Compound; Symmetry; System; experimental value; Functional; Remark; Result
SnCdNa2STe3; Cm; in the unit cell of Na2ZnSnSTe3; -; DFT-r2SCAN; -; lowest optical phonon at the zone centre (negative if imaginary) 25.81 cm⁻¹
Sr2ZnAsBi; P21/m; -; -; DFT-r2SCAN; -; mean distance from the As site to its first shell of neighbours 2.347 Å
Sc2MgSeSTe2; P1; -; -; DFT-PBEsol; -; "hole mass (harmonic mean over directions) 1.536 m_e; shear modulus (Hill average) 6.85 GPa; Young's modulus (Hill average) 18.48 GPa; Poisson's ratio (Hill average) 0.349; longitudinal speed of sound in a polycrystal 2.837 km/s"
In2Ga2STe2Se; Pm; -; -; HSE06+D3(BJ); -; volume 27.8 Å³/atom
α-PbO; P4/nmm; +1.5% uniaxial strain along [001]; unstrained PbO (tetragonal, P4/nmm): band gap 1.9 eV (indirect); DFT (LDA); -; computed band gap 1.18 eV
Sn2CdBa3O8; Pm; -; -; DFT-PBEsol; -; computed band gap 1.86 eV
ZnAg2SiSeS3; P1; -; -; DFT (LDA); -; volume 20.4 Å³/atom
GaNiSb; R-3m; -; -; PET-OMat-S (machine-learned potential); without LO-TO splitting; top optical phonon 198 cm-1